Q: What does r2SCAN+rVV10 give for MgBe3Te4 (P-4m2)?
A: The ρ is 4.69 g/cm3, the decomposition energy (negative if stable) is 44 meV per atom and the cohesion energy is 3.50 eV atom⁻¹.